Within MS-B86bl, rhombohedral Pd₅In (R32) is found to have a density of states within about 0.4 eV of the Fermi energy of 1.029 states/eV per atom.
A neutral Sr monovacancy (next to 3 Ba and 5 Sr) in trigonal Ba₂Sr₇ (P-3m1) (cell size N_atoms = 36) was studied in DFT-r2SCAN, where its density of states within about 0.4 eV of the Fermi energy equals 1.457 states/eV per atom.
Within r2SCAN+D3(BJ)-ATM, a neutral Ti monovacancy (6-fold site) in tetragonal Ba₂Ti₅O₉ (P4/mmm) (cell size N_atoms = 32) is found to have a density of states within about 0.4 eV of the Fermi energy of 0.297 states/eV per atom.
Ga substituting for Li in Li3BaNb4O12 (Im-3) (1 in 6) was studied in DFT-PBEsol, where its density of states within about 0.4 eV of the Fermi energy equals 0.141 states/eV per atom.
Within AM05, Al-site Si (site 3 of 7) in trigonal CuAl₃ (P-3m1) (dopant: Si, 8.33%) is found to have a density of states within about 0.4 eV of the Fermi energy of 0.379 states/eV per atom.
Within r2SCAN+SOC, orthorhombic La₆Sc₃CoPt₅ (Cmmm) (near configuration) is found to have a density of states within about 0.4 eV of the Fermi energy of 0.924 states/eV per atom.
Within DFT-r2SCAN, neutral antisite Cu on the Si sublattice in tetragonal Ag₂CuSiS₄ (I-4) (cell size N_atoms = 32) (remark: doubtful: the average over energy may be far from the value at the Fermi level itself, and can even change the other way) is found to have a density of states within about 0.4 eV of the Fermi energy of 0.581 states/eV per atom.
Within EV93, a neutral Ir-on-Ti antisite in TiIrO4 (Pmn21) (48-atom cell) is found to have a density of states within about 0.4 eV of the Fermi energy of 0.334 states/eV per atom.
Within SCAN+rVV10, Ru-site Mn in tetragonal Ti₃Ru₂Fe (P4/mmm) (dopant: Mn, 25%) (remark: doubtful: the average over energy may be far from the value at the Fermi level itself, and can even change the other way) is found to have a density of states within about 0.4 eV of the Fermi energy of 0.310 states/eV per atom.
Within DFT-HSE06, C-site B in monoclinic Mn₂FeGaC (P2/m) (1 of 6 replaced) is found to have a density of states within about 0.4 eV of the Fermi energy of 0.252 states/eV per atom, a spin polarization around the Fermi energy of -18.28 %, a net μ_spin per cell of 54.83 Bohr magnetons and a maximum local spin moment of 3.438 Bohr magnetons.
cubic CaAgZn₄ (F-43m) was studied in HSE12s+SOC, where its density of states within about 0.4 eV of the Fermi energy equals 0.347 states/eV per atom.
N-site S (next to 2 Cr) in orthorhombic U₂CrN₃ (Immm) (dopant: S, 16.7%) was studied in DFT-r2SCAN (remark: doubtful), where its density of states within about 0.4 eV of the Fermi energy equals 0.787 states/eV per atom, its spin polarization around the Fermi energy equals 39.84 %, its net μ_spin per cell equals 4.58 Bohr magnetons and its maximum local spin moment equals 1.951 Bohr magnetons.
Within DFT-r2SCAN, In-site Sn in trigonal Y₃IrPdAgIn₃ (P3) (1 of 9 replaced) is found to have a density of states within about 0.4 eV of the Fermi energy of 0.476 states/eV per atom.
Within r2SCAN+rVV10, orthorhombic ZrCoGe (Cmc2₁) is found to have a density of states within about 0.4 eV of the Fermi energy of 0.837 states/eV per atom.
hexagonal Hf₅Ge₃ (P6₃/mcm) was studied in MS2, where its density of states within about 0.4 eV of the Fermi energy equals 0.489 states/eV per atom.
Y-site W (17-fold site) in tetragonal YSi₃ (I4/mmm) (1 of 8 replaced) was studied in r2SCAN+SOC, where its density of states within about 0.4 eV of the Fermi energy equals 0.364 states/eV per atom.
Within DFT-r2SCAN, a neutral Li-on-Ir antisite in LiIrF6 (R-3) (32-atom cell) is found to have a density of states within about 0.4 eV of the Fermi energy of 0.227 states/eV per atom, a spin polarization around the Fermi energy of -93.02 %, a net μ_spin per cell of 4 Bohr magnetons and a maximum local spin moment of 1.153 Bohr magnetons.
Within SOGGA, a neutral Pd monovacancy (14-fold site) in rhombohedral Sc₂Pd₃Sn₂ (R3m) (cell size N_atoms = 28) is found to have a density of states within about 0.4 eV of the Fermi energy of 0.587 states/eV per atom.
Within DFT-r2SCAN, a neutral N monovacancy in cubic Ca₆Mg₂N (Fm-3m) (cell size N_atoms = 36) is found to have a density of states within about 0.4 eV of the Fermi energy of 0.790 states/eV per atom.
Within DFT-PBEsol, Ti-site vanadium in hexagonal TiIr₃ (P6₃/mmc) (1 of 6 replaced) is found to have a density of states within about 0.4 eV of the Fermi energy of 0.814 states/eV per atom.
Within DFT-r2SCAN, neutral antisite Mg on the Ni sublattice in Mg₂Ni₃Si Laves phase (cell size N_atoms = 24) is found to have a density of states within about 0.4 eV of the Fermi energy of 0.401 states/eV per atom.
Within BEEF-vdW, Ge-site Ga (5-fold site) in orthorhombic Ca₂Ir₄ZnGe₃ (C222) (1 of 9 replaced) is found to have a density of states within about 0.4 eV of the Fermi energy of 0.364 states/eV per atom.
Ga substituting for Al in V6MoAl (Amm2) (1 in 4) was studied in r2SCAN+rVV10, where its density of states within about 0.4 eV of the Fermi energy equals 1.053 states/eV per atom.
Within optPBE-vdW, a neutral Ca monovacancy in cubic CaCu₃O₄ (Pm-3n) (cell size N_atoms = 32) is found to have a density of states within about 0.4 eV of the Fermi energy of 0.422 states/eV per atom.